- HfZrCl8 (space group P2), (100) biaxial strain, ε_∥ = +2%, ε_⊥ = 0: LDA calculated band gap 3.53 eV
- WMoO6 (space group Cmm2): HSE06@PBE calculated band gap 2.74 eV